Calculated properties

Crystal, Space group, System, Functional, Remark, Result
monoclinic MnCrB7C, Pm, -, PBE, -, total magnetic moment per atom 0.05 μB per atom
monoclinic InBAsSb, Pm, -, SevenNet-0 (machine-learned potential), -, minimum optical phonon frequency ω_min at the Γ point (imaginary modes negative) 20.45 1/cm
cubic Cs2CuAlI6, Fm-3m, -, WC, doubtful: it includes the strain energy of another functional's geometry, E_form -1.14 eV atom⁻¹
cubic perovskite AgMgF3, -, -, SevenNet-l3i5 (machine-learned potential), -, E_form -2.54 eV atom⁻¹
beta-P4S5, -, -, rev-vdW-DF2, doubtful, hole effective mass (harmonic mean over directions) 1.706 mₑ
trigonal ordered PbGe2.5Si2.5, P3m1, "biaxial ε∥ = +0.8%, (0001) plane", r2SCAN, -, cell parameter a 4.120 angstrom; cell length c 20.04 angstrom; density ρ 5.175 g cm⁻³; mean nearest-neighbor separation 2.435 angstrom; smallest first-neighbour distance of silicon 2.393 angstrom; largest Si–ligand distance in the first coordination shell 2.591 angstrom
Ti4WC5, R-3m, +1% uniaxial strain along [0001], SevenNet-0 (machine-learned potential), -, V/N 10.3 Å^3/atom
orthorhombic ordered Ge0.5Si0.5O2, Cmmm, "biaxial ε∥ = +1%, (001) plane", PBEsol, -, cell parameter a 6.123 angstrom; unit-cell parameter b 6.190 angstrom; cell length c 2.770 angstrom; density ρ 5.211 g cm⁻³; mean nearest-neighbor separation 1.816 angstrom; smallest first-neighbour distance of oxygen 1.797 angstrom
tetragonal MnCl2, P42/nmc, using the ZnCl2 cell parameters, PBE+D3(BJ), -, total magnetic moment per atom 1.67 μB per atom
Sn2TiTaO6, Pmm2, -, r2SCAN, -, cell parameter a 3.975 angstrom; unit-cell parameter b 8.023 angstrom; cell length c 4.114 angstrom; density ρ 7.115 g cm⁻³; mean nearest-neighbor separation 1.991 angstrom; smallest first-neighbour distance of tantalum 1.845 angstrom
trigonal ordered Hf0.25Zr0.25Ti0.5W2, P3m1, "biaxial ε∥ = -2.4%, (0001) plane", PBE, -, "near-Fermi-level density of states (DOS, window half-width ≈ 0.4 eV) 0.609 states/eV per atom; elastic strain energy 24.82 meV atom⁻¹; direction-averaged in-plane stress σip (positive for tension) -9.454 GPa"
B5P3As2, R3m, +3% uniaxial strain along [0001], LDA, -, elastic strain energy 12.64 meV atom⁻¹; uniaxial normal stress (compression negative) 10.95 GPa
ZrNiAl-type YPdAl, -, "biaxial ε∥ = -3%, (11-20) plane", PBE, -, lattice strain perpendicular to the (11-20) planes 3.613 %
Fe2Co2PdNi3, Pmm2, -, r2SCAN, -, calculated energy gap 0.00 eV
monoclinic Mg2FeB6, C2/m, -, PBE, -, V/N 8.9 Å^3/atom
rhombohedral Sr3RhFeO6, R-3c, -, PBE+U, -, V/N 13.7 Å^3/atom
CdNi2Br6, -, "two-dimensional crystal, +2% in-plane uniaxial strain perpendicular to the shortest lattice vector", HSE06, -, electron affinity 3.91 eV
tetragonal ScHfCo2, P4/mmm, "P4/mmm site ordering, fraction of unlike pairs = 67%", PET-OMat-S (machine-learned potential), -, E_form -0.40 eV atom⁻¹
hexagonal TiSiC2, P63mc, -, PET-OMat-S (machine-learned potential), -, bulk modulus K 179 GPa
theta-Al2O3, -, -0.5% strain applied along the [010] axis, rigid-ion Morse (force field), -, minimum optical phonon frequency ω_min at the Γ point (imaginary modes negative) 180.5 1/cm
Na6O2BrI, P4/mmm, -, PBE+D3(BJ), -, E_form -1.49 eV atom⁻¹
monoclinic ordered WS0.5Se1.5, C2/m, under +3% shear between [010] and [100], HSE06@PBE, -, calculated energy gap 1.36 eV
VWCO, R3m, -, PET-OMAD-S (machine-learned potential), -, Hill shear modulus 36.67 GPa; Hill-averaged Young's modulus 103.8 GPa; c11 248.8 GPa; c12 172.3 GPa; c13 189.9 GPa; c33 247.5 GPa
TaNbC2, P-6m2, -0.75% biaxial strain in the (0001) plane, WC, -, V/N 11.2 Å^3/atom